Task: estimate the PBEsol ΔSCF on r2SCAN+rVV10 geometries result for a Hf atom (in C6H18HfN3; bonded to 3 N, and to 2 N of the surface) of the adsorbed product of the step Hf(NMe2)4 → Hf(NMe2)3* + NMe2* on clean GaN(10-10) surface (adsorbed at a surface density of 1.01 × 10¹⁴ per cm²) (remark: not checked against measurements; the product may have lower forms; less sure for a transition metal in a compound).
Answer: ΔBE(Hf 4f7/2) vs. Hf bound to 4 N in Hf(NMe2)4(g) 1.06 eV

Q: What does r2SCAN ΔSCF on r2SCAN+rVV10 geometries give for a Hf atom (bonded to 3 N and 5 C) of intact adsorbed HfCp(NMe2)3 on adsorbate-free Ru(0001) (adsorbed at a surface density of 0.99 × 10¹⁴ per cm²) (remark: not checked against measurements; less sure for a transition metal in a compound)?
A: The core-level Hf 4f7/2 binding-energy shift (relative to Hf bonded to 3 N and 5 C in gaseous HfCp(NMe2)3, after adding the adsorbate-free surface's work function) is 0.46 eV, the initial-state part of the Hf 4f7/2 shift (relative to Hf bonded to 3 N and 5 C in gaseous HfCp(NMe2)3, after adding the adsorbate-free surface's work function) is 2.86 eV and the final-state (screening) part of the Hf 4f7/2 shift (relative to Hf bonded to 3 N and 5 C in gaseous HfCp(NMe2)3, after adding the adsorbate-free surface's work function) is -2.40 eV.

Q: What does r2SCAN ΔSCF on r2SCAN+rVV10 geometries give for a surface Hf atom (bonded to 7 O, and to F of the adsorbate; 3.7 Å below the adsorbate-free surface's top heavy atom) beside intact adsorbed ClF3 on amorphous HfO2 with a surface OH density of 6.7 nm⁻² (adsorbed at a surface density of 0.84 × 10¹⁴ per cm²) (remark: its lab check passed, but had no case like this; one small patch, and a learned potential made the glass; at best metastable, as a reacted form is lower; less sure for a transition metal in a compound)?
A: The binding energy offset of the hafnium 4f7/2 photoemission peak from the substrate's own peak is 0.57 eV, the initial-state contribution to the Hf 4f7/2 core-level shift relative to the substrate peak is 0.58 eV and the Hf 4f7/2 final-state shift vs. the substrate line is -0.01 eV.

Task: estimate the r2SCAN ΔSCF on r2SCAN+rVV10 geometries result for a Hf atom (in C9H24HfN3; bonded to 3 N, H and 2 C, and to N of the surface) of the adsorbed product of the step Hf(NEtMe)4 → Hf(NEtMe)3* + NEtMe* on clean β-Si3N4(0001) slab (adsorbed at a surface density of 0.67 × 10¹⁴ per cm²) (remark: not checked against measurements; the surface is metastable, as it has a lower form; the product may have lower forms; less sure, as electrons probably drifted into a level that the hole pulls down; less sure for a transition metal in a compound).
Answer: Hf 4f7/2 binding energy minus that of Hf coordinated to 4 N in gas-phase TEMAHf 2.60 eV and final-state (screening) part of the Hf 4f7/2 shift (relative to Hf bonded to 4 N in gaseous Hf(NEtMe)4) -1.12 eV

Task: estimate the r2SCAN ΔSCF on r2SCAN+rVV10 geometries result for a Hf atom (bonded to 4 I, and to N of the surface) of intact adsorbed HfI4 on clean TiN(100) surface (adsorbed at a surface density of 0.86 × 10¹⁴ per cm²) (remark: not checked against measurements; less sure for a transition metal in a compound).
Answer: Hf 4f7/2 BE shift from Hf with 4 bonded I neighbors in HfI4 vapor (WF of the adsorbate-free surface added) -4.86 eV, hafnium 4f7/2 chemical shift (initial-state part, relative to hafnium bonded to 4 I in HfI4 vapour, after adding the work function of the surface without adsorbates) -2.25 eV and screening contribution to the Hf 4f7/2 binding energy shift with respect to Hf bound to 4 I in gaseous HfI4, with the work function of the adsorbate-free surface added -2.61 eV

Task: estimate the HSE06 ΔSCF on r2SCAN+rVV10 geometries result for a Hf atom (in C8H21HfN2O2; bonded to O and 2 N, and to 2 O of the surface) of the adsorbed product of the step O-Hf(NEtMe)3* + glycol → O-Hf(NEtMe)2(OCH2CH2OH)* + HNEtMe (earlier: Hf(NEtMe)4 binds at O-H and loses NEtMe as HNEtMe) on α-cristobalite SiO2(101) with 4.9 single silanols per nm² (coverage 0.61 per nm²) (remark: not checked against measurements; the product may have lower forms; less sure for a transition metal in a compound).
Answer: Hf 4f7/2 binding energy minus that of Hf coordinated to 4 N in gas-phase TEMAHf 1.28 eV

Task: estimate the PBEsol ΔSCF on r2SCAN+rVV10 geometries result for a Hf atom (in Cl3Hf; bonded to 3 Cl, and to 3 O of the surface) of the adsorbed product of the step O-H* + HfCl4 → O-HfCl3* + HCl on OH-terminated 4H-SiC(0001) (one OH per surface Si atom) (adsorbed at a surface density of 1.02 × 10¹⁴ per cm²) (remark: not checked against measurements; an idealized termination; the product may have lower forms; less sure for a transition metal in a compound).
Answer: Hf 4f7/2 chemical shift referenced to the hafnium atom bonded to 4 Cl in the free HfCl4 molecule -2.54 eV

Task: estimate the PBEsol ΔSCF on r2SCAN+rVV10 geometries result for a Hf atom (in HfI3; bonded to 3 I, and to Cl of the surface) of reacted HfI4 (split into ClHfI3 (with Cl from the slab, with no bond to the surface) and I (on Si)) on Si(100)-(2×1):Cl with Cl–Si–Si–Cl dimers (adsorbed at a surface density of 0.85 × 10¹⁴ per cm²) (remark: not checked against measurements; other products may be lower; less sure for a transition metal in a compound).
Answer: Hf 4f7/2 chemical shift referenced to the hafnium atom bonded to 4 I in the free HfI4 molecule -0.78 eV

Task: estimate the PBEsol ΔSCF on r2SCAN+rVV10 geometries result for a Hf atom (bonded to 4 Cl, and to 2 O of the surface) of intact adsorbed HfCl4 on bare a-Al2O3 (adsorbed at a surface density of 0.90 × 10¹⁴ per cm²) (remark: not checked against measurements; one small patch, and a learned potential made the glass; at best metastable, as a reacted form is lower; less sure for a transition metal in a compound).
Answer: Hf 4f7/2 chemical shift referenced to the hafnium atom bonded to 4 Cl in the free HfCl4 molecule -1.09 eV

Task: estimate the RPBE ΔSCF on r2SCAN+rVV10 geometries result for a Hf atom (bonded to 4 Cl, and to 3 Co of the surface) of intact adsorbed HfCl4 on adsorbate-free Co(0001) (adsorbed at a surface density of 1.19 × 10¹⁴ per cm²) (remark: not checked against measurements; about the mean of a spin-split line; less sure for a transition metal in a compound).
Answer: Hf 4f7/2 BE shift from Hf with 4 bonded Cl neighbors in HfCl4 vapor (WF of the adsorbate-free surface added) -3.64 eV

Task: estimate the r2SCAN ΔSCF on r2SCAN+rVV10 geometries result for a Hf atom (in C6H18HfN3; bonded to 3 N, and to 2 As of the surface) of the adsorbed product of the step Hf(NMe2)4 → Hf(NMe2)3* + NMe2* on clean GaAs(110) surface (adsorbed at a surface density of 0.74 × 10¹⁴ per cm²) (remark: not checked against measurements; the product may have lower forms; less sure, as electrons probably drifted into a level that the hole pulls down; less sure for a transition metal in a compound).
Answer: ΔBE(Hf 4f7/2) vs. Hf bound to 4 N in Hf(NMe2)4(g) 0.67 eV and final-state (screening) part of the Hf 4f7/2 shift (relative to Hf bonded to 4 N in gaseous Hf(NMe2)4) -1.78 eV

Task: estimate the PBEsol ΔSCF on r2SCAN+rVV10 geometries result for a Hf atom (in Br4Hf; bonded to 4 Br, and to 4 W of the surface) of reacted HfBr4 (split into Br2Hf (on W) and 2 × Br (on W)) on adsorbate-free W(110) (adsorbed at a surface density of 0.88 × 10¹⁴ per cm²) (remark: not checked against measurements; other products may be lower; less sure for a transition metal in a compound).
Answer: Hf 4f7/2 BE shift from Hf with 4 bonded Br neighbors in HfBr4 vapor (WF of the adsorbate-free surface added) -3.59 eV